DFT results

Formula & Symmetry & Case & Theory & Remark & Result \\
\hline
extra Ir atom in amorphous SiO2 with one OH group per six Si & - & charge +3, Fermi level at mid-gap, mean over cells' lowest sites & DD-PBE0 on r2SCAN geometries & not checked against measurements; the glass is a bond-switching model & insertion energy relative to an isolated Ir atom 2.40 eV \\
ScAl & Pm-3m & Ag_Sc center & RPBE on r2SCAN geometries & not checked against measurements & Ag impurity formation energy, referenced to bulk Ag and bulk Sc 0.80 eV \\
Ta2C & P-3m1 & Rh on Ta's site & DFT (r2SCAN) & not checked against measurements & Rh impurity formation energy, referenced to bulk Rh and bulk Ta 2.02 eV \\
an extra Mn atom in amorphous HfO2 & - & charge +2, Fermi level at mid-gap, mean over cells' lowest sites & r2SCAN+rVV10 on r2SCAN geometries & not checked against measurements; a learned potential made the glass; the glass settled further in some cells & insertion energy relative to bulk Mn -1.02 eV; insertion energy relative to an isolated Mn atom -4.48 eV \\
RuSi & Pm-3m & Y on Si's site & optB86b-vdW on r2SCAN geometries & not checked against measurements & Y impurity formation energy, referenced to bulk Y and bulk Si 0.72 eV \\
zirconium & P63/mmc & one boron atom captured by a single vacancy, B next to 6 Zr, including the vacancy's formation, B taken from B2H6 with release of H2 & RPBE on rescaled r2SCAN geometries & not checked against measurements; a site further from the vacancy may bind it more & solution energy E_sol excluding zero-point energy 1.63 eV; solution energy including r2SCAN zero-point energy 1.30 eV \\
OsAl & Pm-3m & Sn_Al center, rich limits set by the pure elements or spontaneous vacancies, ignoring other compounds & DFT (r2SCAN) & not checked against measurements & solution energy of Sn under Os-rich conditions, relative to bulk Sn 1.03 eV; solution energy of Sn under Al-rich conditions, relative to bulk Sn 1.92 eV \\
AuAl2 & Fm-3m & Ru on Au's site & RPBE on r2SCAN geometries & not checked against measurements & Ru impurity formation energy, referenced to bulk Ru and bulk Au 0.03 eV \\
elemental silver & Fm-3m & one chlorine atom captured by a single vacancy, Cl next to 12 Ag, including the vacancy's formation, Cl taken from Cl2 gas & DFT (r2SCAN) & not checked against measurements & solution energy E_sol excluding zero-point energy -0.03 eV; heat of solution with zero-point correction -0.02 eV \\
an extra Bi atom in amorphous Ru72B28 & - & relaxed from the largest voids, mean over sites & PBEsol on r2SCAN geometries & not checked against measurements; a learned potential made the glass & insertion energy relative to bulk Bi 2.40 eV \\
zinc interstitial in amorphous Na2Si2O5 & - & charge +1, Fermi level at mid-gap, mean over cells' lowest sites & PBEsol on r2SCAN geometries & not checked against measurements; a learned potential made the glass & insertion energy relative to bulk Zn 1.06 eV; insertion energy relative to an isolated Zn atom -0.52 eV \\
WSi2 & I4/mmm & interstitial Cl, most stable site, Cl next to 2 W and 6 Si, Cl taken from Cl2 gas & DFT (r2SCAN) & not checked against measurements & solution energy E_sol excluding zero-point energy 8.88 eV; heat of solution with zero-point correction 8.94 eV \\